Compound; Symmetry; Functional; Extinction ratio of the wire grid at 365 nm [dB]; Transmission of the wire grid at 365 nm [%]
GaAlSb2; P-4m2, #115; Meep, on r2SCAN+rVV10 with the gap of HSE06; 32.1; 59
Tm3CS2; Immm, #71; Meep, on r2SCAN; 12.4; 72
Hf2CuGa3; P3m1; Meep, on r2SCAN; 40.0; 63
Ba6Ni5O15; R32; Meep, on r2SCAN with the gap of HSE06; 1.7; 93
Y6In2C; Fm-3m, #225; Meep, on r2SCAN; 21.6; 65
anti-ThCr2Si2-type Gd2BiO2; -; Meep, on r2SCAN; 14.7; 73
YAu3Ga2; Pnma, #62; Meep, on r2SCAN; 28.7; 68
Ba2Nb5O9; P4/mmm, #123; Meep, on r2SCAN; 12.1; 66